Computed values

## Sr₂Au₄In₃Ga (#115)
r²SCAN results
small-sphere absorption in water over the 400–700 nm range: 27 μm²/μm³
small-sphere absorption in water over the 700–1350 nm range: 4.0 μm²/μm³

## BaCaAgAu (#38)
r²SCAN results
small-sphere absorption in water over the 400–700 nm range: 37 μm²/μm³
small-sphere absorption in water over the 700–1350 nm range: 8.7 μm²/μm³

## LaYNi₂B₂N₂ (#99)
r²SCAN results
small-sphere absorption in water over the 400–700 nm range: 20 μm²/μm³
small-sphere absorption in water over the 700–1350 nm range: 14 μm²/μm³

## Sc₆Ge₂BiTe₃ (#12)
r²SCAN results
small-sphere absorption in water over the 400–700 nm range: 14 μm²/μm³
small-sphere absorption in water over the 700–1350 nm range: 4.0 μm²/μm³

## Ba₂PdGe₆ (#164)
r²SCAN results
small-sphere absorption in water over the 400–700 nm range: 15 μm²/μm³
small-sphere absorption in water over the 700–1350 nm range: 4.5 μm²/μm³

## YbAg₂Si₂ (#139)
r²SCAN results
small-sphere absorption in water over the 400–700 nm range: 18 μm²/μm³
small-sphere absorption in water over the 700–1350 nm range: 9.5 μm²/μm³

## ScNiB₂ (#62)
r²SCAN results
small-sphere absorption in water over the 400–700 nm range: 22 μm²/μm³
small-sphere absorption in water over the 700–1350 nm range: 4.2 μm²/μm³

## LaIr₃Sn₂ (#191)
r²SCAN results
small-sphere absorption in water over the 400–700 nm range: 19 μm²/μm³
small-sphere absorption in water over the 700–1350 nm range: 3.3 μm²/μm³